DFT results

| Crystal | Case | Theory | Remark | Result |
|---|---|---|---|---|
| O loss from CH₃NC(CH₃)(O)NCH₃* to give Me-amd* + O* on the Rh(111) facet | Me-amd: N,N'-dimethylacetamidinate | optB88-vdW//rev-vdW-DF2 | not checked against measurements | energy change of the surface reaction, each species adsorbed on its own -1.06 eV |
| in-plane S divacancy in free-standing monolayer 2H-WS₂ | - | dielectric-dependent range-separated hybrid r2SCAN | such values missed their lab check | charge-state transition level (0/1-) referenced to the VBM 2.15 eV; charge-state transition level (0/1-) under the CBM 0.78 eV; (0/-1) charge transition level relative to the vacuum level -4.28 eV |